* MoNi3 in #59, (001) top surface, current along [100], single crystal, fully diffuse surfaces, setting with a < b: r2SCAN + a Boltzmann size-effect model (remark: not checked against measurements; its bulk resistivity comes from a calculation that missed its lab check) film resistivity ρ at t = 5 nm, T = 295 K 55.6 uOhm cm, film resistivity ρ at t = 10 nm, T = 295 K 50.1 uOhm cm, film resistivity ρ at t = 20 nm, T = 295 K 47.1 uOhm cm
* MgNiGe in #62: LAK (remark: not checked against measurements) ρλ along the a axis at constant λ 21.2 ×10⁻¹⁶ Ω m², b-axis ρ₀λ figure of merit in the constant-mean-free-path approximation 10.2 ×10⁻¹⁶ Ω m², product of bulk resistivity and electron mean free path for current along c, with constant mean free path 15.4 ×10⁻¹⁶ Ω m², product of bulk resistivity and electron mean free path, averaged over current directions, with constant mean free path 14.3 ×10⁻¹⁶ Ω m²
* lithium and niobium co-doped GaN, hexagonal BN-like polymorph with planarity enforced, 8.33% and 8.33% of cation sites respectively, stress-free, Ga40Li4Nb4N48 SQS supercell, one configuration: r2SCAN+rVV10 effective coordination number (ECN) of Ga 3.7, average bond distance of Ga to its bonded neighbors 1.952 Å, effective coordination number (ECN) of Li 3.6, average bond distance of Li to its bonded neighbors 2.037 Å, effective coordination number (ECN) of Nb 4.1, average bond distance of Nb to its bonded neighbors 1.976 Å
* non-crystalline In–Ga–Zn oxide with [In]:[Ga]:[Zn] = 5:1:6, O atom (neighbours Zn at 1.90 Å (which has 3 O), Zn at 1.90 Å (4 O), In at 2.06 Å (6 O); 3.2 Å from the defect) at an O vacancy holding one H (charge -1; as H on metal; the missing O was bonded to 1 In, 1 Ga and 1 Zn; nearest metals In at 1.7 Å, In at 2.0 Å, In at 2.3 Å, Zn at 2.3 Å and Zn at 3.7 Å): LAK ΔSCF on r2SCAN geometries (remark: not checked against measurements; a learned potential made the glass; the structure isn't a minimum in HSE06; metals trap two of the electrons, and in HSE06 such forms are almost never as stable as charge +1; without the cell's charged background, about 0.2 eV higher per unit of positive charge) O 1s binding energy relative to the average for oxygen in the defect-free film -0.37 eV
* cyclo[C(CHCH3)CHCHCHCH]* + * → cyclo[C(CHCH2)CHCHCHCH]* + H* over Ru(10-11): r2SCAN+rVV10//rev-vdW-DF2 (remark: the same calculation in rev-vdW-DF2 missed its lab check) energy barrier for the surface reaction from the adsorbed initial state 0.31 eV, TS energy vs. gas-phase reactant -4.17 eV
* bare Cu(111), reaction Hf(MeCp)2Me(OMe) → Hf(MeCp)2(OMe)* + Me* (Hf(MeCp)2Me(OMe) = methoxo(methyl)bis(methylcyclopentadienyl)hafnium) at a full inhibitor layer of pyridine (bound by pyridine → C5H4N* + ½ H2; 4.7 per nm²), less one molecule per cell,, 1.48 nm² cell, gas at 10 Pa: transition-state theory on optB88-vdW//r2SCAN+rVV10 (remark: not checked against measurements; a product has no bond to the surface, and might desorb; no saddle was found; the product can fall back, so it assumes a further step that takes 1 s; the products lie above the transition state; with estimated vibrations) log10 of the net turnover frequency in s⁻¹ at 150 °C, neglecting competing reactions -19.4, log10 of the net turnover frequency in s⁻¹ at 250 °C, neglecting competing reactions -18.6, log10 of the net turnover frequency in s⁻¹ at 350 °C, neglecting competing reactions -18.1
* AlH(CH3)F(ads) → AlH(CH3)(ads) + F(ads) on RhAl(110) with mixed Al/Rh termination: harmonic transition-state theory on optB88-vdW//rev-vdW-DF2 (remark: the same calculation in rev-vdW-DF2 missed its lab check on barriers; the saddle has no imaginary mode on a rigid slab) log10 k_f(200 °C) in s⁻¹ 2.6, log10 k_f(300 °C) in s⁻¹ 4.4, log10 k_f(400 °C) in s⁻¹ 5.7, log10 of the fraction of gas-phase collisions with the surface that lead to reaction at 300 °C 0.0
* Ga2O3 in the amorphous state, O atom (bonded to 4 Ga; 2.48 Å from the defect) at an O vacancy holding one H (charge -1; as H on metal; the missing O was bonded to 3 Ga; nearest metals Ga at 1.7 Å, Ga at 1.9 Å, Ga at 2.2 Å, Ga at 2.7 Å and Ga at 3.2 Å): HSE06 on r2SCAN geometries (remark: such values missed their lab check; a learned potential made the glass; metals trap two of the electrons, and in HSE06 such forms are almost never as stable as charge +1) C_Q (e²qQ/h) of ¹⁷O 4.16 MHz
* clean Mo(110) surface, surface Mo atom (bonded to 10 Mo, and to Si of the adsorbate; level with the adsorbate-free surface's top heavy atom) beside reacted SiH2Cl2 (split into SiH2 (on Mo) and 2 × Cl (on Mo)), adsorbed at a surface density of 0.89 × 10¹⁴ per cm²: PBEsol ΔSCF on r2SCAN+rVV10 geometries (remark: its lab check passed, but had no case like this; other products may be lower) Mo 3d5/2 BE (vs. E_F, one-point calibration to experiment) 227.55 eV, Mo 3d5/2 BE shift from the substrate signal -0.34 eV
* B-tantala, Gd_Ta center, at the chemical-potential limit giving the lowest formation energy, Δμ(Gd) = -9.02 eV, Δμ(Ta) = -8.07 eV (elemental references): r2SCAN with HSE06 band edges (remark: the guest's 4f shell is frozen; not checked against measurements) formation energy (charge 0, Fermi level at VBM) 5.23 eV, formation energy (charge -2, Fermi level at VBM) 7.33 eV, ΔH_f (E_F = E_VBM + E_g/2) 2.59 eV
* clean (001) face of TiSi2 in the C54 structure, surface Ti atom (bonded to 8 Si, and to C of the adsorbate; 0.1 Å above the adsorbate-free surface's top heavy atom) beside intact adsorbed MgCp2, adsorbed at a surface density of 0.64 × 10¹⁴ per cm²: RPBE ΔSCF on r2SCAN+rVV10 geometries (remark: its lab check passed, but had no case like this; the thin slab distorts; the surface is metastable, as it has a lower form; partly dissociated, with a bond stretched by over 18%) Ti 2p3/2 BE shift from the substrate signal 0.66 eV
* 3-layer stack of GaSe in AbbA CaaC AccA stacking, stacking written from the bottom layer up, anion sites capitalized: r2SCAN+rVV10 (remark: not checked against measurements) valence band maximum with respect to the top-side vacuum level, at 0.11 of the Γ→K distance -5.573 eV, layer-projected weight of the valence band maximum (VBM) on layer 1 from the bottom 27 %, layer-projected weight of the valence band maximum (VBM) on layer 2 from the bottom 50 %, layer-projected weight of the valence band maximum (VBM) on layer 3 from the bottom 24 %, E_CBM at Γ w.r.t. the vacuum above the top surface -3.740 eV, layer-projected weight of the conduction band minimum (CBM) on layer 1 from the bottom 29 %
* pair of neutral As and Mo atoms in vacuum, lowest-energy state found, with respect to the isolated atoms: scalar-relativistic PBE0 (remark: not checked against measurements) energy relative to the separated atoms at R = 2.2 Å -2.374 eV
* polar orthorhombic (Pca21) ZrO2 with Be on 3.12% of the cation sites and compensating vacancies on 1.56% of the O sites, stress-free, one quasi-random Zr31BeO63 cell: GGA-PBEsol (remark: not checked against measurements) calculated E_gap (counting any defect levels) 3.63 eV
* gas-phase reaction SnMe2F2 → SnMe2F + F: a collision-limit estimate on ωB97M(2)//PBE0-D3(BJ) (remark: not checked against measurements) upper bound on log10(k∞/s⁻¹) at 200 °C -38.7, upper bound on log10(k∞/s⁻¹) at 300 °C -28.9, upper bound on log10(k∞/s⁻¹) at 400 °C -22.0
* LaPtGa in #62, r2SCAN-relaxed structure, b < a < c: LAK ρλ along the a axis at constant λ 23.5 ×10⁻¹⁶ Ω m², b-axis ρ₀λ figure of merit in the constant-mean-free-path approximation 20.4 ×10⁻¹⁶ Ω m², product of bulk resistivity and electron mean free path for current along c, with constant mean free path 26.9 ×10⁻¹⁶ Ω m², resistivity times electron mean free path (same λ for all states, from the directional mean of the conductivity) 23.3 ×10⁻¹⁶ Ω m²
* chlorine-covered rutile TiO2(110) with 2.6 on-top and 2.6 bridge-site Cl atoms per nm², etch step *TiCl + *O + HF(g) + HF(g) → *TiCl-F + *O-H + HF(g) (HF splitting its H-F bond over TiCl and O, with a second HF as the proton's relay), surface area of 1.15 nm² per cell: ωB97M-V//r2SCAN+rVV10 (remark: not checked against measurements; includes the strain of a crowded layer; sensitive to the slab's thickness) co-adsorption energy of both molecules before reaction (negative if bound) -1.30 eV
* amorphous Ga-Zn oxide (Ga:Zn = 2:1), O atom (bonded to 2 Ga and 1 Zn at 1.83 to 2.02 Å), defect-free, quenched sample 1: r2SCAN with semicore states (remark: such values missed their lab check; a learned potential made the glass) C_Q (e²qQ/h) of ¹⁷O 6.17 MHz
* non-crystalline In–Ga–Zn oxide with [In]:[Ga]:[Zn] = 2:1:1, In atom (neighbours O at 2.08, 2.15, 2.21, 2.21, 2.23 and 2.37 Å; nearest metal In at 3.04 Å; 2.6 Å from the defect) at interstitial H (charge +1; as a hydroxyl; nearest metals Ga at 2.5 Å, In at 2.6 Å, In at 2.6 Å, Zn at 2.8 Å and In at 2.9 Å): HSE06 ΔSCF on r2SCAN geometries (remark: not checked against measurements; a learned potential made the glass; without the cell's charged background, about 0.2 eV higher per unit of positive charge) In 3d binding energy relative to the average for indium in the defect-free film -0.20 eV
* amorphous InGaZnO4 of low density (5.53 g/cm³), O atom (bonded to 1 In and 2 Ga; 3.58 Å from the defect) at interstitial H (charge -1; as a hydroxyl; nearest metals In at 2.5 Å, In at 2.7 Å, Zn at 2.7 Å, In at 2.7 Å and In at 2.9 Å): LAK on r2SCAN geometries (remark: such values missed their lab check; a learned potential made the glass; metals trap two of the electrons, and in HSE06 such forms are almost never as stable as charge +1; includes a lasting rearrangement of the glass) C_Q (e²qQ/h) of ¹⁷O 4.92 MHz
* nitrogen substituting for oxygen in amorphous indium zinc oxide with In:Zn = 1:3, O site originally coordinated by three Zn at 1.95, 2.00 and 2.03 Å and one In at 2.05 Å: DD-PBE0 (remark: a learned potential made the glass; not checked against measurements, and a related check on crystals missed; one site in one model) (+/-) transition level below the conduction band 1.05 eV, (+/-) transition level above the valence band 1.63 eV
* amorphous HfO2 with 6.7 OH/nm², reaction O-H* + HfCp(NMe2)3 → O-Hf(C5H5)(NMe2)2* + HNMe2 (HfCp(NMe2)3 = (cyclopentadienyl)tris(dimethylamido)hafnium) at a full inhibitor layer of trichloro(propyl)silane (bound by Si(nPr)Cl3 + H* → SiC3H7Cl2* + HCl; 2.5 per nm²), 1.19 nm² supercell, gas pressure 10 Pa: transition-state theory on r2SCAN+rVV10 (remark: not checked against measurements; a higher saddle may lie on the way; a spectator ligand has slipped on or left its metal; an unconfirmed saddle; one patch of a glass that a learned potential made; with estimated vibrations) log10 of the net turnover frequency in s⁻¹ at 150 °C, neglecting competing reactions -30.7, log10 of the net turnover frequency in s⁻¹ at 250 °C, neglecting competing reactions -26.2, log10 of the net turnover frequency in s⁻¹ at 350 °C, neglecting competing reactions -23.2
* Si(001)/Si4O5N2 interface, Si dangling bond (backed by three Si, a model of the Pb1 centre) near the interface, 1.0 Å into the Si from interface 2, total charge 0, reaction: Si-H + H2O → Si-OH + H2: HSE (remark: one path at one site in one model; the bonds that change differ from those named; the products have a lower arrangement; not checked against measurements) final-state energy E_FS measured from the neutral passivated site and gas-phase H2O at infinite separation 0.66 eV
* NH2/NH-terminated β-Si3N4(0001) (6.0 NH2/nm², 6.0 NH/nm²), etch step (*N)2(*NH)SiBr + H2O(g) → (*N)2SiBr(OH)···*NH2 (H2O adding across the Si-N back bond (to *NH)), simulation cell of 1.50 nm²: HSE06-D3(BJ)//r2SCAN+rVV10 with a CCSD(T) cluster correction (remark: r2SCAN+rVV10 missed its lab check on barriers; a lower path may exist) energy barrier from the adsorbed reactants to the transition state 2.28 eV, transition-state energy relative to the separated reactants 1.82 eV
* dissociation of SiCl3N(C(CH3)(NCH3))(CH3)* into Me-amd* and SiCl3* on Ni/Si-terminated NiSi(111), Me-amd: N,N'-dimethylacetamidinate: rev-vdW-DF2 (remark: this method missed its lab check; only an estimate, as no saddle converged) TS energy vs. gas-phase reactant -0.55 eV
* reaction WCl5(g) → W(s) + 5/2 Cl2(g): rev-vdW-DF2 (remark: this method missed its lab check, putting depositions too far uphill) electronic reaction energy ΔE_r 5.00 eV, ΔG at 200 °C with each gas at 1 bar 4.12 eV, ΔG at 300 °C with each gas at 1 bar 3.95 eV, ΔG at 400 °C with each gas at 1 bar 3.78 eV
* SiO2 on 3C-SiC(001), mean line of the regular Si atoms inside the amorphous SiO2 in a stack: HSE06 ΔSCF (remark: one small model of the interface; the frozen core made Si's shifts 12% too large in test molecules; includes this model's interface dipole) core-level Si 2p binding-energy shift (relative to the mean line inside the 3C-SiC) 2.48 eV
* c-CCHCHCHCH/Rh(211): RPBE//rev-vdW-DF2 (remark: the same calculation in rev-vdW-DF2 missed its lab check) formation energy relative to CH4(g) and H2(g) 6.22 eV
* GaAs (F-43m) with N replacing 1.56% of the As atoms (3.4×10²⁰ cm⁻³), regularly spaced neutral dopants, constrained to the pristine r2SCAN cell, no SO coupling: TASK on r2SCAN geometries (remark: not checked against measurements) conduction-band velocity normalised to the undoped value, after correction for supercell folding, at the energy to which one electron per dopant would fill the band 0.95, conduction-band spectral weight after unfolding, at the energy one electron per impurity atom would reach 89 %, projection of the conduction band onto N atoms at the Fermi energy for one electron per dopant atom 1.7 %, percentage contribution of the replaced atom to the undoped conduction band, at the level it would fill to if each dopant gave one electron 0.6 %
* gas-phase reaction MoCl5 + C6H5OH → Mo(OC6H5)Cl4 + HCl, second reactant: a molecular model of a phenolic hydroxyl; surface modeled: an oxidised carbon mask, or a resist: PBE0-D3(BJ)//ωB97X-D3(BJ) (remark: not checked against measurements) enthalpy change of the reaction at 298 K -25.6 kJ/mol
* an extra Ca atom in amorphous Si4O5N2, mean over cells' lowest sites: DD-PBE0 on r2SCAN geometries (remark: not checked against measurements; a learned potential made the glass) (2+/0) transition level above the valence band 3.89 eV
* 3C-silicon carbide in #216, Zr_Si center, charge-neutral: HSE06 (partly with r2SCAN force constants) + T-matrix and Boltzmann transport (remark: the same calculation in r2SCAN missed its lab check; may not be converged in the phonon mesh; from a small supercell, whose images affect the defect strongly) lattice thermal conductivity (LTC) with 1 × 10^17 defects/cm^3 at T = 300 K 536 W/(m K), κ_L at 300 K with 1 × 10¹⁸ defects/cm³ 502 W/(m K), k_L (300 K, defect conc. 1e19 cm⁻³) 394 W/(m K), κ_ph (T = 300 K, N_def = 1 × 10²⁰ cm⁻³) 213 W/(m K)